DFT results

| crystal | symmetry | case | method | remark | quadrupole coupling eQVzz/h of ¹⁴N [MHz] |
|---|---|---|---|---|---|
| wurtzite aluminum nitride | P6_3mc | molybdenum-for-aluminum substitution, charge -1, spin 2, about C1 symmetry, nucleus: N with 3 Al at 1.82 to 1.84 Å and 1 Mo at 2.18 Å, 2.18 Å from the atom with the most spin | r2SCAN on HSE06 geometries | the sign means little, as η is near 1 | 0.32 |